DFT results

self-trapped holes (a peroxide at charge +2) in amorphous In-Zn oxide (In:Zn = 1:2), charge +2, as a peroxide ion, with O bonded to Zn at 2.08 Å, Zn at 2.20 Å, Zn at 2.22 Å, and O bonded to Zn at 2.16 Å, In at 2.22 Å by r2SCAN (remark: a learned potential made the glass; the holes would rather be in the valence band) → interatomic distance in the O–O bond 1.509 Å, maximum harmonic wavenumber ν̃_max of the defect atoms, host held fixed 782 cm^-1, mean Bader charge on those oxygen atoms -0.70 e
gaseous InH2I, name: dihydridoiodoindium by CCSD(T)//ωB97X-D3(BJ) (remark: not checked against measurements) → vertical ionization energy 9.39 eV, adiabatic ionization potential 8.97 eV, adiabatic electron affinity (EA_a) 1.21 eV
a-InGaZnO₄ obtained at a quenching rate of 3 K ps⁻¹, In atom (bonded to 6 O; 3.70 Å from the defect) at an O vacancy holding two H (charge +2; as one H on metal and a hydroxyl; the missing O was bonded to 2 In and 1 Ga; nearest metals Ga at 1.9 Å, In at 2.0 Å, In at 2.3 Å, Ga at 3.3 Å and Zn at 3.6 Å) by LAK on r2SCAN geometries (remark: such values missed their lab check, which had only other elements; a learned potential made the glass; the sign means little, as η is near 1) → nuclear quadrupole interaction constant C_Q(¹¹⁵In) 237 MHz
Cl atom elimination from NbOCl₂ upon gas-phase electron capture to leave the NbOCl⁻ anion by PBE0-D3(BJ)//ωB97X-D3(BJ) (remark: not checked against measurements) → minimum energy thermochemically required for the reaction at 0 K 3.11 eV
OH-terminated amorphous HfO₂ (6.7 OH nm⁻²), (cyclopentadienyl)tris(dimethylamido)hafnium adsorbed on a full inhibitor layer of 2,2,6,6-tetramethyl-3,5-heptanedione (enol) (bound by Hthd + OH* → C11H19O2* + H2O; 1.7 per nm²), A = 1.19 nm², P = 10 Pa by transition-state theory on rev-vdW-DF2//r2SCAN+rVV10 (remark: not checked against measurements; one patch of a glass that a learned potential made; with estimated vibrations) → log10(θ) at adsorption-desorption equilibrium for the intact molecule, 250 °C, reactions ignored -9.6
SiCl₂N(C(CH₃)(NCH₃))(CH₃)* → SiClN(C(CH₃)(NCH₃))(CH₃)* + Cl* on the Si-terminated CoSi₂(111) surface by optB88-vdW//rev-vdW-DF2 (remark: not checked against measurements) → Δ_rE for separately adsorbed species 0.26 eV
elemental silicon, Sn substitutional, electrically neutral by r2SCAN + T-matrix (remark: not checked against measurements) → ν_res for phonon scattering 2.6 THz
Ge–O bond cleavage in Ge(GeH₃)₃–OH (germanium cluster model) by H₃PO₄ in aqueous solution, extra explicit waters: 3, etchant: 1 M, mechanism: associative by PBE0-D3(BJ)/SMD//B3LYP-D4 (remark: this method missed its lab check) → Gibbs free energy of the reactant complex relative to the separated reactants at 25 °C 6.9 kJ mol⁻¹, relative Gibbs energy of the intermediate adduct (25 °C, separated reactants taken as zero) 31.2 kJ mol⁻¹, G_rel(TS2) at 25 °C (Ge–O bond rupture, isolated reactants = 0) 33.8 kJ mol⁻¹, G_rel of the product complex (25 °C, reference: infinitely separated reactants) -9.9 kJ mol⁻¹
N(CH₃)₂(ads) layer on TiSi₂(131) (C54 phase, Si/Ti-term., a < b < c), lateral cell area: 1.11 nm² by rev-vdW-DF2 (remark: a forced packing, past saturation) → Φ at 6.3 adsorbates per nm² 3.04 eV, average Bader charge per adsorbate at a coverage of 6.3 nm⁻² -0.69 e
Si–Si bond cleavage by HF in water at the (100)-like Si(OH)₂-Si edge site of the H-terminated Si10 cage cluster, extra explicit waters: 3, etchant: 1 M, mechanism: associative by ωB97M-V/SMD//B3LYP-D4 (remark: this method missed its lab check; the change with temperature is unreliable; the vibrations don't confirm a saddle) → Δ‡G at 80 °C (greatest increase from the reactants or any preceding local minimum) 68.6 kJ mol⁻¹, log10(k_Eyring/s⁻¹) per bond at 80 °C with 1 mol/L etchant 2.7
elementary step WOF₄* + Al* → WOF₃* + AlF* on W(110) by RPBE//rev-vdW-DF2 (remark: the path may rise further; only an estimate, as no saddle converged) → activation energy relative to the separately adsorbed reactants 0.25 eV
gallium mononitride, Li on the Ga site, charge -1, spin 1/2, about C3v symmetry, nucleus: Ga with 4 N at 1.94 to 1.95 Å, 4.37 Å from the atom with the most spin, mean of 6 alike by r2SCAN on HSE06 geometries (remark: the isotropic part lacks core polarization; in a test radical the isotropic part was over 25% off the all-electron value) → ⁶⁹Ga isotropic hyperfine coupling -9.56 MHz, axial hyperfine coupling constant b of ⁶⁹Ga (with A∥ = a + 2b) 0.86 MHz
bond-breaking step that turns adsorbed Al(C₂H₅)I₂ into adsorbed Al(C₂H₅)I plus iodine adatom on Al/Sc-terminated Al₃Sc(111) by RPBE//rev-vdW-DF2 → E_a from the adsorbed reactant 0.10 eV, E_TS relative to the gas-phase reactant -1.00 eV
aqueous GaCl₂(H₂O)-SbH₂ + H₃PO₄ reaction (Ga–Sb cleavage, GaSb cluster model), explicit solvation by 3 extra waters, 1 molar etchant, direct channel, not via an adduct by ωB97M-V/C-PCM//B3LYP-D4 (remark: this method missed its lab check; includes the metal's uptake of water; the metal may hold too few waters) → Gibbs free energy of the reactant complex relative to the separated reactants at 25 °C 7.8 kJ mol⁻¹, relative Gibbs energy of the TS at 25 °C (Ga-O formation, Ga-Sb cleavage and 2 H transfers, separated reactants = 0) 111.4 kJ mol⁻¹, G_rel of the product complex (25 °C, reference: infinitely separated reactants) 7.6 kJ mol⁻¹
Ru (P63/mmc), free-standing 0.47 nm diameter [10-10] nanowire, 6 atoms per repeat by RPBE on rescaled r2SCAN geometries → density of states at the Fermi level 1.62 states/(eV atom)
4H-carborundum, C-C pair (C_Si–Cᵢ), 4H polytype, charge +2, Cs symmetry, atom: the other of the defect's two C, with 3 C as neighbours by r2SCAN → on-site IFC along the stiffest principal axis (rest of the lattice fixed) 55.3 eV/Å², middle eigenvalue of the on-site force-constant matrix with all other atoms held fixed 37.4 eV/Å², on-site IFC (softest axis, other atoms fixed) 20.9 eV/Å²
clean α-Al₂O₃(0001) surface, surface Al atom (bonded to 3 O and H; 0.3 Å above the adsorbate-free surface's top heavy atom) beside intact adsorbed SiHMe3, at a coverage of 0.73/nm² by r2SCAN ΔSCF on r2SCAN+rVV10 geometries (remark: its lab check passed, but had no case like this; its calibration, in a metal, may not carry over; at best metastable, as a reacted form is lower) → Al 2p3/2 core-electron binding energy (CEBE) from the adsorbate-free substrate's vacuum level on a scale anchored to one measured line 78.55 eV
a shorted capacitor of wurtzite Al0.67Sc0.33N (0001) between Ru-ended RuAl(001) electrodes, 8 cation planes thick, ordered alloy with zigzag chains of the rarer cation, CsCl-type RuAl strained to fit the film, abrupt single-domain model, planes counted from the interface that the polarization points away from by r2SCAN+rVV10 (remark: not checked against measurements; the electrode is strained by up to 5.5%) → out-of-plane polar displacement of cations relative to anions in cation layer 1 0.47 Å, out-of-plane polar displacement of cations relative to anions in cation layer 2 0.48 Å, out-of-plane polar displacement of cations relative to anions in cation layer 3 0.48 Å, out-of-plane polar displacement of cations relative to anions in cation layer 4 0.48 Å, out-of-plane polar displacement of cations relative to anions in cation layer 5 0.48 Å, out-of-plane polar displacement of cations relative to anions in cation layer 6 0.48 Å
Ce-substituted Pbca HfO₂ (antipolar orthorhombic), Ce/(all cations) = 37.5%, no applied stress, one SQS realization with cell contents Hf₂₀Ce₁₂O₆₄ by PBEsol → shortest axis of the pseudocubic unit cell 5.194 Å, pseudocubic lattice parameter b_pc, with a_pc ≤ b_pc ≤ c_pc 5.204 Å, longest pseudocubic lattice constant 5.307 Å
gaseous BCl3(SMe2), name: trichloro(dimethyl sulfide)boron by ωB97X-D3(BJ) → distance from central B to ligand Cl 1.823 Å, B–S separation 1.988 Å, smallest chlorine–boron–chlorine angle 113 °, max. bond angle Cl-B-Cl 114 °, min ∠Cl-B-S 103 °, θ_max(Cl–B–S) 109 °
hexagonal trisilicon tetranitride (P6₃/m), brittle cleavage parallel to the (0001) crystallographic plane, isostructural with β-Si₃N₄, split between atomic planes separated by 1.45 Å to expose silicon and nitrogen on each face by r2SCAN (remark: not checked against measurements; may depend on the slab's thickness) → relaxed W_sep (1×1 cell, total for the two surfaces) 5.66 J/m²
pristine Rh(111), C atom (bonded to H, C and 2 Co) of intact adsorbed dicobalt hexacarbonyl tert-butylacetylene, at a coverage of 1.01/nm² by r2SCAN on r2SCAN+rVV10 geometries (remark: at best metastable, as a reacted form is lower) → Bader charge on C in the ground state -0.33 e, Bader charge on C in the core-hole state, including the charge of the hole -1.24 e, number of electrons gained by the adsorbate on core-hole formation from Bader analysis, which overestimates the charge transfer 0.95
scandium-doped Hf₀.₅Zr₀.₅O₂ in the polar Pca2_1 phase, Sc on 6.25% of cation sites with compensating V_O on 1.56% of O sites, (001) film, -3% biaxial strain, Hf₁₅Zr₁₅Sc₂O₆₃ SQS cell, single domain, axis 1 = long axis, axis 3 ∥ P (fluorite reference) by r2SCAN+rVV10 (remark: not checked against measurements) → C11 465 GPa, C22 401 GPa, C33 439 GPa, C23 165 GPa, C13 149 GPa, C12 225 GPa
a Si dangling bond (backed by three N) near the interface of Si3N4 on the polar faces of Al0.25Ga0.75N, 5.1 Å into the amorphous Si3N4 from interface 2, the N face, (000-1), of Al0.25Ga0.75N against Si3N4 by TASK (remark: one site in one model; shallow levels aren't counted) → stable charge state q at E_F = E_V (Al₀.₂₅Ga₀.₇₅N) 1 e, stable charge state for the Fermi level at the Al₀.₂₅Ga₀.₇₅N conduction band minimum -1 e